Simulation summary

Within r²SCAN, TiAl3-type VPd$_3$ (shear strain of +1.5% between the [100] and [001] directions) is found to have a lowest optical phonon at the zone centre (negative if imaginary) of 142.9 cm⁻¹.

Within LDA, BaCu2 [Fd-3m] is found to have a lowest optical phonon at the zone centre (negative if imaginary) of -49.19 cm⁻¹.